Calculated properties

Task: estimate the result of a mean-field microkinetic model on rev-vdW-DF2 (worse than guessing on published processes) for thermal ALD of Ir on Ir(211) from Ir(C2H4)2(acac), then O2, then H2 (doses: 10 Pa for 2 s then 100 Pa for 10 s then 100 Pa for 10 s, with 5 s purges, acac: acetylacetonate) (remark: this model missed its lab check; every site acts as a step edge in the model; the model has no sink for the precursor's carbon, so any that stays limits growth; etching; that may be false, as this functional puts deposition too far uphill; the outcome rests on a by-product's vapour pressure, which is very unsure; etching may be this functional's error).
Answer: net areal density of Ir atoms added per cycle at 400 °C -5.0 atoms/nm²